We ran r2SCAN on PtCu2Ga2 (C2/m) and found that its volume is 13.5 Å³/atom. When Ba(OCN)I (Pnma, #62) is calculated with r2SCAN, the hole mass (along b) is 1.6 m_e, the hole mass (along c) is 5.4 m_e and the hole mass (along a) is 8.7 m_e.